Simulation summary

formula; space group; method; surface energy per unit area [J/m²]
HgGeSb2(213) surface; I-42d; r2SCAN+rVV10; 0.56